compound, space group, case, functional, remark, formation energy E_f [eV]
ordered In0.5Al0.5N, #166, "neutral lithium interstitial (Li(i)), under -0.5% of biaxial strain in the (0001) plane (on the ordered crystal's own axes), 28-atom cell, from the pure elements", MACE-MPA-0 (machine-learned potential), -, 2.07
AgInTe2, #160, "neutral tellurium vacancy (V(Te)) (next to 1 Ag and 3 In), 28-atom cell, from the pure elements", PBEsol, doubtful: it includes the strain energy of another functional's geometry, 2.44
CuAu-I ordered In0.5Ga0.5As, -, "neutral arsenic vacancy (V(As)), under +1.5% of biaxial strain in the (001) plane, 32-atom cell, from the pure elements", PET-OMAD-S (machine-learned potential), -, 2.39
MgBC, #187, "neutral boron vacancy (V(B)), 36-atom cell, from the pure elements", PBEsol, -, 1.89
Li2PdAl, #216, "neutral lithium on the palladium site (Li(Pd)), 32-atom cell, from the pure elements", WC, doubtful: it includes the strain energy of another functional's geometry, 1.71
Ti3MoSi2C6, C2, "neutral C vacancy (site 1 of 3), 36-atom cell, from the pure elements", r2SCAN, -, 1.50
LaYAl2O6, #155, "neutral aluminum vacancy (V(Al)), 40-atom cell, from the pure elements", SevenNet-l3i5+D3(BJ) (machine-learned potential), -, 11.62
Ge9Sn, R3m, "neutral Ge vacancy (site 4 of 9), 30-atom cell, Sn-rich", PW91, doubtful: it includes the strain energy of another functional's geometry, 1.92
ordered Ge0.5Si4.5C2, #8, "neutral carbon vacancy (V(C)) (site 1 of 4), 42-atom cell, from the pure elements", r2SCAN, -, 1.69
In5P2AsSb2, #1, "neutral native arsenic interstitial (As(i)), 30-atom cell, from the pure elements", MACE-MPA-0 (machine-learned potential), -, 1.64
BaSrTi2O6, #6, "neutral oxygen vacancy (V(O)) (site 1 of 4), 30-atom cell, from the pure elements", MACE-MPA-0+D3(BJ) (machine-learned potential), -, 5.26
W2Mo2S3Se5, #156, "neutral selenium vacancy (V(Se)) (site 1 of 5), 36-atom cell, from the pure elements", rVV10, -, 2.63
Cd3S2Se, #156, "neutral selenium vacancy (V(Se)) (site 1 of 2), 36-atom cell, from the pure elements", PBEsol, doubtful: it includes the strain energy of another functional's geometry, 2.91
ordered Ge0.125Si0.875, #215, "neutral silicon vacancy (V(Si)) (next to 1 Ge and 3 Si), 32-atom cell, Ge-rich", PBEsol, doubtful: it includes the strain energy of another functional's geometry, 3.63
beta-Si3N4, -, "neutral nitrogen vacancy (V(N)) (site 2 of 2), 28-atom cell, Si-rich", r2SCAN+D3(BJ), doubtful: it includes the strain energy of another functional's geometry, 4.11
rock salt BaSe, #225, "neutral barium vacancy (V(Ba)), 32-atom cell, Se-rich", PBEsol, -, 2.76